At the rev-vdW-DF2//r2SCAN+rVV10 level, the etch step (*O)Si(OH)3 + H2O(g) → *OH + Si(OH)4(g) (H2O breaking the last Si-O back bond, with a neighbouring group of the surface as the proton's relay; once the site has reacted with 2 H2O) on amorphous SiO2 with 4.1 OH per nm² (at the Si that starts bonded to O at 1.61, O at 1.61, O at 1.63 and O at 1.65 Å, whose 1.63 Å bond breaks, 1.45 nm² cell) (remark: r2SCAN+rVV10 missed its lab check on barriers; one patch of a glass that a learned potential made; one site of one small amorphous model; the surface is metastable, as it has a lower form) shows an activation barrier (from the adsorbed state) of 1.33 eV, a transition-state energy (relative to the separated reactants) of 0.66 eV, a reverse barrier (from the adsorbed products) of 0.92 eV and an overall barrier (largest rise from any state to a later one, desorption included) of 1.44 eV.

At the ωB97M-V//r2SCAN+rVV10 level, the reaction Si2H6(g) + H* → SiH3* + SiH4(g) (exchange with a surface group; the molecule's Si atom gives one of its own H atoms to the leaving group, and takes the surface's) at a surface Si atom that is rebonded to a step on hydrogen-passivated silicon (001) 2×1 surface having SB steps with rebonded edge atoms (4.73 nm² cell) (remark: not checked against measurements) shows an activation barrier (from the adsorbed state) of 1.92 eV, a transition-state energy (relative to the separated reactants) of 1.39 eV, a reverse barrier (from the adsorbed products) of 1.99 eV and an overall barrier (largest rise from any state to a later one, desorption included) of 1.92 eV.

According to RPBE//r2SCAN+rVV10, the reaction Cl* + H* → HCl(g) (recombinative desorption) at neighbouring atoms of two dimers in one row (Ge-Cl and Ge-H) on otherwise clean pseudomorphic Si<sub>0.5</sub>Ge<sub>0.5</sub>(001)-2×1 on Si (−2.0% in-plane strain) (2.36 nm² cell) (remark: r2SCAN+rVV10 missed its lab check on barriers; one random arrangement of the alloy; the saddle may be that of another motion) has an activation barrier of 1.11 eV, a reverse barrier (from the adsorbed products) of 0.10 eV and an overall barrier (largest rise from any state to a later one, desorption included) of 1.11 eV.

According to ωB97M-V//r2SCAN+rVV10, the reaction HfCp2Cl2 → Hf(C5H5)2Cl* + Cl* (HfCp2Cl2 = dichlorobis(cyclopentadienyl)hafnium) on a-HfO<sub>2</sub> with a surface OH coverage of 6.7 per nm² (1.19 nm² cell) (remark: r2SCAN+rVV10 missed its lab check on barriers; a lower path may exist; one patch of a glass that a learned potential made) has an activation barrier (from the adsorbed state) of 0.60 eV and a transition-state energy (relative to the separated reactants) of -0.91 eV.